Simulation summary

When TiMoCN in P31m is calculated with DFT-LDA (remark: doubtful: it includes the strain energy of another functional's geometry), the formation energy is -0.81 eV/atom.